First-principles data

hexagonal WC [P-6m2] by LDA → bulk modulus B0 429 GPa [measured: bulk modulus 384 GPa (WC type)]
Te2BiAsCl2 [Cm, monoclinic] by rVV10 → bulk modulus B0 28 GPa
InCuAg2S4 [I-42m, tetragonal] by PET-OMat-S (machine-learned potential) → bulk modulus B0 61 GPa
CuH2OCl [Pmma, orthorhombic] by GGA-PBEsol → bulk modulus B0 39 GPa
Zr3Co4Ge2Si2 [Immm] by r²SCAN → bulk modulus B0 183 GPa
NiCo2Fe4Mn [I4/mmm, tetragonal] by MACE-MPA-0 (machine-learned potential) → bulk modulus B0 168 GPa
Ta4Sc5S [I4/mmm, tetragonal] by r²SCAN → bulk modulus B0 93 GPa
Cd6HgTe7 [I-4m2, tetragonal] by MACE-MPA-0 (machine-learned potential) → bulk modulus B0 34 GPa
Nb7Cr [I4/mmm] by GGA-PBEsol → bulk modulus B0 188 GPa
GaCdNb4C2 [P-6m2, hexagonal] by PET-MAD-S 1.6 (machine-learned potential) → bulk modulus B0 170 GPa
VCu2AgSe4 [P-42m, tetragonal] by MACE-MPA-0 (machine-learned potential) → bulk modulus B0 25 GPa
Mg2HfGa [P4/mmm] by HSE → bulk modulus B0 77 GPa
InScB2N4 [I-42m] by GGA-PBEsol → bulk modulus B0 219 GPa
Co2Nb [C2/m, monoclinic] by GGA-PBEsol → bulk modulus B0 242 GPa
MgSe2 [Pnnm, orthorhombic] by GGA-PBEsol → bulk modulus B0 53 GPa
PtSn2HfSe8 [P2/m, monoclinic] by vdW-DF2 → bulk modulus B0 26 GPa